DFT-r2SCAN run on LaPd5 [P6/mmm] finished: bulk modulus = 140 GPa
r2SCAN+rVV10 run on rhombohedral sodium zinc arsenide NaZn4As3 [R-3m, No. 166], (10-14) facet finished: ionization energy = 4.05 eV